Computed values

crystal, symmetry, case, functional, remark, result
diamond cubic Si, Fd-3m, "Zn on Si's site next to interstitial Cr, charge +1, spin 3/2, about C3v symmetry, nucleus: Zn with 4 Si at 2.28 to 2.55 Å and 1 Cr at 2.45 Å, part of the defect, 2.45 Å from the atom with the most spin", HSE06, "may be spin-contaminated; rough, as it's sensitive to the k-mesh; the isotropic part lacks core polarization", a_iso(⁶⁷Zn) 0.86 MHz; axial hyperfine parameter b(⁶⁷Zn) (where A∥ = a + 2b) 2.29 MHz
the gas-phase insertion Pt(MeCp)(CH3)3 + SiHCl → Pt(SiHClCH3)(MeCp)(CH3)2, -, -, ωB97M-V//ωB97X-D3(BJ), this method missed its lab check on activation energies, H(TS) − H(separated reactants) at 298 K on the singlet (S = 0) surface 17.4 kJ mol⁻¹
amorphous indium zinc oxide with an atomic In:Zn ratio of 1:2, -, "O atom (bonded to 1 In and 3 Zn; 3.66 Å from the defect) at an O vacancy (charge +2; the missing O was bonded to 2 In and 2 Zn; nearest metals Zn at 2.2 Å, In at 2.5 Å, Zn at 2.6 Å, In at 2.6 Å and Zn at 3.3 Å)", r2SCAN, "not checked against measurements; a learned potential made the glass; without the cell's charged background, about 0.2 eV higher per unit of positive charge; with the core hole its sign may differ", initial-state ΔBE(O 1s) vs. the O mean in the defect-free film 0.60 eV; initial-state O 1s core-level binding energy shift relative to the same atom in the defect-free structure 0.24 eV
substitutional Ge at a site 4.5 Å below the Ti(0001) surface, -, -, BEEF-vdW on rescaled rev-vdW-DF2 geometries, "the same calculation in rev-vdW-DF2 missed its lab check on pure metals; magnetic, but relaxed without spin", formation energy of substitutional Ge on the Ti site (referenced to the elemental solids) -1.44 eV
gaseous Mo(N2), -, name: (dinitrogen)molybdenum, binary-encounter-Bethe (BEB) theory on G0W0 levels//ωB97X-D3(BJ), not checked against measurements, Maxwellian electron-impact ionization rate coefficient at T_e = 2 eV 1.5e-15 m³/s; Maxwellian electron-impact ionization rate coefficient at T_e = 3 eV 6.9e-15 m³/s; Maxwellian electron-impact ionization rate coefficient at T_e = 5 eV 2.8e-14 m³/s; Maxwellian electron-impact ionization rate coefficient at T_e = 10 eV 9.8e-14 m³/s
bare Mo(110), -, "Si atom (bonded to C and 3 Cl) of intact adsorbed SiMeCl3, coverage 0.89 per nm²", r2SCAN ΔSCF on r2SCAN+rVV10 geometries, "not checked against measurements; at best metastable, as a reacted form is lower", "core-level Si 2p3/2 binding-energy shift (relative to Si bonded to C and 3 Cl in gaseous SiMeCl3, after adding the adsorbate-free surface's work function) -1.48 eV; initial-state part of the Si 2p3/2 shift (relative to Si bonded to C and 3 Cl in gaseous SiMeCl3, after adding the adsorbate-free surface's work function) 1.21 eV; final-state (screening) part of the Si 2p3/2 shift (relative to Si bonded to C and 3 Cl in gaseous SiMeCl3, after adding the adsorbate-free surface's work function) -2.69 eV"
MnCl2(10-14), -, "reaction MnH* + Cl* + H2(g) → MnH2* + HCl(g) at a top Mn atom (originally bonded to 5 Cl), 1.58 nm² cell", r2SCAN+rVV10, not checked against measurements; a state may be metastable, reaction energy of the ligand uptake step 2.05 eV
amorphous gallium zinc oxide with an atomic Ga:Zn ratio of 5:1, -, "Ga atom (bonded to 4 O at 1.81 to 1.95 Å), sample 7, generated by quenching, no defect introduced", LAK on r2SCAN geometries, such values missed their lab check; a learned potential made the glass, ⁷¹Ga quadrupolar coupling constant C_Q 28.5 MHz
H_i near the Al2O3/InP(001) interface with In termination, -, "6.1 Å into the InP from interface 2, the lower cation-terminated (001) face of InP against Al2O3, bonded to 1 P at charge +1, bonded to 1 In at charge -1", HISS, one site in one model; its depth differs with its charge; the same calculation in HSE06 missed its lab check, "spacing of the (q/q−1) and (q+1/q) charge transition levels, U_eff = ε(q/q−1) − ε(q+1/q), at q = 0 -0.53 eV"
wurtzite AlN, -, "(O_N–Zr_Al) defect complex, most stable configuration of each charge state", HSE06, the spin is unsure; not checked against measurements, (1+/0) CTL above the VBM 4.43 eV; pressure coefficient of the energy separation from the VBM up to the (+1/0) level 5 meV/GPa; pressure coefficient of E_C − ε(+1/0) 38 meV/GPa
MgZnSe2, "P-4m2, tetragonal", "point defect As_Mg, alloy with an ordered atomic arrangement", DD-RSH-CAM, -, (3+/2+) CTL above the VBM 0.46 eV; (3+/2+) CTL below the CBM 3.30 eV; (2+/1+) CTL above the VBM 0.90 eV; (2+/1+) CTL below the CBM 2.85 eV; (1+/0) CTL above the VBM 2.38 eV; (1+/0) CTL below the CBM 1.37 eV
HfN, "Fm-3m, cubic", "point defect P_i, host N forced off its site and replaced there by P, exposed to 1 bar PH3 + 1 bar H2, compound formation suppressed", r2SCAN+rVV10 on rescaled r2SCAN geometries, "not checked against measurements; the small cell strains the interstitial, raising its energy", common logarithm of the equilibrium P-to-host atom ratio in solid solution at 100 °C -81.3; common logarithm of the equilibrium P-to-host atom ratio in solid solution at 400 °C -44.7; common logarithm of the equilibrium P-to-host atom ratio in solid solution at 800 °C -27.6
aqueous species AsO3(C2H4NO2)²⁻, -, "distorted tetrahedral, singlet, ligand bound by 1 amine N; ligand, in any protonation state: glycinate", B3LYP-D4/C-PCM with no outer waters, -, harmonic wavenumber of the highest-frequency mode 3497 cm-1
La2Si2O7 in non-crystalline form, -, "reaction Si-O + NH3 → Si-NH2 + H-O of one molecule with one Si-O bond, min. found across such bonds", PBE0-D3(BJ) on r2SCAN+rVV10 geometries, the same calculation in r2SCAN+rVV10 missed its lab check on reaction energies; a learned potential made the glass; the search is unsure in glasses with a metal, E(product) − E(empty glass) − E(free molecule) -0.32 eV
cubic Sc₂O₃, #206, "sodium replacing scandium, at the 8a Wyckoff position with 6 O nearest neighbours, average distance 2.12 Å", r2SCAN with HSE06 band edges, a further charge may be stable, minimum stable charge q_min -2 e
amorphous In2O3, -, "O atom (bonded to 4 In; 3.20 Å from the defect) at interstitial H (charge -1; as a hydroxyl; nearest metals In at 2.5 Å, In at 2.6 Å, In at 2.8 Å, In at 2.8 Å and In at 3.0 Å)", HSE06 on r2SCAN geometries, "such values missed their lab check; a learned potential made the glass; it may ionize in a larger cell; metals trap two of the electrons, and in HSE06 such forms are almost never as stable as charge +1; includes a lasting rearrangement of the glass", ¹⁷O quadrupolar coupling constant C_Q -2.29 MHz